Simulation summary

amorphous ternary oxide containing gallium and zinc in a mole ratio of 1 to 5, Zn atom (bonded to 3 O at 1.87 to 1.89 Å), defect-free, quenched sample 4 by LAK on r²SCAN geometries (remark: such values missed their lab check; a learned potential made the glass) → QCC C_Q for Zn-67 59.5 MHz